Simulation summary

When Si on O's site in rhombohedral LaAlO3 (R-3c) is calculated with HSE06 (remark: not converged with the cell's size; r2SCAN misplaces the host's 4f levels; the host's gap may be too narrow), the charge-state transition level (0/2−) referenced to the VBM is 4.13 eV and the charge-state transition level (0/2−) under the CBM is 1.34 eV. We ran rev-vdW-DF2 on the band of the bend of CH bonded to two C and Zr (mixed with the C-C stretch of CH bonded to two C and Zr; the highest in wavenumber of 6 such; 2 modes per cell) at the reacting site after the step O-SiMe3* + ZrCp(NMe2)3 → O-Zr(C5H5)(NMe2)2* + SiMe3(NMe2) (earlier: SiMe3(NMe2) binds at O-H and loses NMe2 as HNMe2) on α-cristobalite SiO2(101) with 4.9 single silanols per nm² (1.6 nm² cell) (remark: such values missed their lab check in r2SCAN+rVV10; the product may have lower forms) and found that its intensity-weighted band center in the harmonic approximation is 1428 1/cm.